DFT results

When Nb on Zr's site next to interstitial O in monoclinic ZrO2 (space group P21/c) (charge 0, spin 1/2, about C1 symmetry, nucleus: Nb with 7 O at 1.92 to 2.39 Å, part of the defect, 3.72 Å from the atom with the most spin) is calculated with DD-PBE0 on HSE06 geometries (remark: this charge is never the stable one), the net spin on the atom (in its Voronoi cell) is -0.001 electrons.

When Os on Si's site in 4H-SiC (space group P63mc) (4H polytype, charge -1, spin 1/2, on the hexagonal site of Si, about Cs symmetry, nucleus: Si with 4 C at 1.88 to 1.90 Å, 3.09 Å from the atom with the most spin, mean of 2 alike) is calculated with PBEsol on HSE06 geometries, the net spin on the atom (in its Voronoi cell) is 0.011 electrons.

When the complex formed by zirconium-site aluminum and oxygen-site carbon in HfZrO4 (hafnium zirconium oxide) (space group #7) (polar orthorhombic phase, Hf and Zr in alternate (001) planes, charge 0, spin 1/2, on the O site with 1 Hf and 2 Zr at a mean 2.11 Å, about C1 symmetry, nucleus: Hf with 7 O at 2.09 to 2.24 Å, 3.11 Å from the atom with the most spin) is calculated with PBEsol on HSE06 geometries, the net spin on the atom (in its Voronoi cell) is 0.010 electrons.

We ran PBEsol on HSE06 geometries on tin-site osmium in cassiterite (SnO2) (charge +3, spin 1/2, about D2h symmetry, nucleus: Os with 6 O at 1.85 to 1.89 Å, part of the defect and with the most spin) and found that its net spin on the atom (in its Voronoi cell) is 0.543 electrons.

When the complex formed by gallium-site cadmium and gallium-site zinc in GaP (gallium phosphide) (charge -1, spin 1/2, about Cs symmetry, nucleus: Ga with 4 P at 2.31 to 2.37 Å, 2.31 Å from the atom with the most spin, mean of 2 alike) is calculated with HSE06, the net spin on the atom (in its Voronoi cell) is -0.001 electrons, the net s spin on the atom (in its PAW sphere) is -0.003 electrons, the net p spin on the atom (in its PAW sphere) is -0.007 electrons and the net d spin on the atom (in its PAW sphere) is 0.008 electrons.

When the complex formed by oxygen-site fluorine and aluminum-site zinc in alpha-Al2O3 (space group #167) (charge +1, spin 1/2, about C1 symmetry, nucleus: F with 2 Al at 1.89 to 1.96 Å, part of the defect, 2.72 Å from the atom with the most spin) is calculated with HSE06, the net spin on the atom (in its Voronoi cell) is -0.002 electrons and the net p spin on the atom (in its PAW sphere) is -0.001 electrons.

We ran DD-PBE0 on HSE06 geometries on interstitial H in diamond-cubic Ge (space group Fd-3m) (at the measured lattice, charge 0, spin 1/2, about D3d symmetry, nucleus: Ge with 4 Ge at 2.44 to 2.45 Å, 7.66 Å from the atom with the most spin, mean of 6 alike) (remark: this charge is never the stable one; probably depends on the cell's size) and found that its net spin on the atom (in its Voronoi cell) is 0.007 electrons.

We ran PBEsol on HSE06 geometries on Nb on Hf's site next to Zr on Hf's site in monoclinic HfO2 (space group P21/c) (charge -1, spin 1, about C1 symmetry, nucleus: Zr with 7 O at 1.99 to 2.28 Å, part of the defect, 3.92 Å from the atom with the most spin) and found that its net spin on the atom (in its Voronoi cell) is 0.039 electrons.

When the complex formed by gold at a substitutional site and interstitial manganese in Si (charge 0, spin 2, about Cs symmetry, nucleus: Si with 3 Si at 2.33 to 2.38 Å, 1 Au at 2.44 Å and 1 Mn at 2.77 Å, 2.77 Å from the atom with the most spin) is calculated with r2SCAN on HSE06 geometries (remark: sensitive to the k-mesh), the net spin on the atom (in its Voronoi cell) is 0.073 electrons.

We ran HSE06 on lanthanum-site nickel in hexagonal La2O3 (space group #164) (charge -2, spin 1/2, about C1 symmetry, nucleus: La with 7 O at 2.37 to 2.72 Å and 1 Ni at 3.02 Å, 3.02 Å from the atom with the most spin) and found that its net spin on the atom (in its Voronoi cell) is -0.007 electrons, its net p spin on the atom (in its PAW sphere) is -0.001 electrons, its net d spin on the atom (in its PAW sphere) is -0.003 electrons and its net f spin on the atom (in its PAW sphere) is -0.001 electrons.

We ran DD-PBE0 on HSE06 geometries on the complex formed by aluminum-site titanium and aluminum-site zinc in AlN (aluminum nitride) (charge -1, spin 1/2, about Cs symmetry, nucleus: Ti with 4 N at 1.90 to 2.10 Å, part of the defect and with the most spin) and found that its net spin on the atom (in its Voronoi cell) is 0.875 electrons.

When the complex formed by oxygen-site fluorine and a silicon antisite on the hafnium site in hafnon (HfSiO4) (charge +2, spin 1/2, about C1 symmetry, nucleus: O with 1 Si at 1.64 Å and 2 Hf at 2.15 to 2.23 Å, 2.55 Å from the atom with the most spin) is calculated with r2SCAN on HSE06 geometries, the net spin on the atom (in its Voronoi cell) is 0.110 electrons.

When the complex formed by gallium-site aluminum and gallium-site manganese in GaN (gallium nitride) (charge +1, spin 3/2, about C1 symmetry, nucleus: Mn with 4 N at 1.87 to 1.93 Å, part of the defect and with the most spin) is calculated with HSE06, the net spin on the atom (in its Voronoi cell) is 3.124 electrons, the net s spin on the atom (in its PAW sphere) is 0.022 electrons, the net p spin on the atom (in its PAW sphere) is 0.024 electrons and the net d spin on the atom (in its PAW sphere) is 3.026 electrons.

We ran r2SCAN on HSE06 geometries on silicon-site silver in beta-Si3N4 (space group #176) (charge 0, spin 3/2, about Cs symmetry, nucleus: Si with 4 N at 1.67 to 1.75 Å, 3.61 Å from the atom with the most spin, mean of 2 alike) and found that its net spin on the atom (in its Voronoi cell) is 0.009 electrons.

When the complex formed by silicon-site zirconium and silicon-site zirconium in alpha-quartz SiO2 (charge -1, spin 1/2, about C1 symmetry, nucleus: Si with 4 O at 1.58 to 1.63 Å, 5.15 Å from the atom with the most spin) is calculated with DD-PBE0 on HSE06 geometries (remark: a lower, rearranged state exists), the net spin on the atom (in its Voronoi cell) is 0.004 electrons.

When Ir on Ti's site in rutile TiO2 (space group P42/mnm) (charge +2, spin 3/2, about D2h symmetry, nucleus: Ir with 6 O at 1.89 to 1.94 Å, part of the defect and with the most spin) is calculated with r2SCAN on HSE06 geometries, the net spin on the atom (in its Voronoi cell) is 1.470 electrons.

We ran DD-PBE0 on HSE06 geometries on silicon-site iridium in zinc-blende SiGe (space group #216) (an ordered alloy, charge 0, spin 1/2, about C3v symmetry, nucleus: Ir with 4 Ge at 2.38 to 2.39 Å, part of the defect and with the most spin) and found that its net spin on the atom (in its Voronoi cell) is 0.268 electrons.

We ran PBEsol on HSE06 geometries on Ni on Y's site in cubic Y2O3 (space group Ia-3) (charge 0, spin 1/2, on the Y site with 6 O at a mean 2.28 Å, about Ci symmetry, nucleus: Y with 6 O at 2.20 to 2.35 Å, 4.0 Å from the atom with the most spin, mean of 2 alike) and found that its net spin on the atom (in its Voronoi cell) is 0.004 electrons.

When magnesium-site manganese in MgO (magnesium oxide) (charge +1, spin 2, about D4h symmetry, nucleus: Mn with 6 O at 1.98 to 2.17 Å, part of the defect and with the most spin) is calculated with HSE06, the net spin on the atom (in its Voronoi cell) is 3.765 electrons, the net s spin on the atom (in its PAW sphere) is 0.022 electrons, the net p spin on the atom (in its PAW sphere) is 0.027 electrons and the net d spin on the atom (in its PAW sphere) is 3.701 electrons.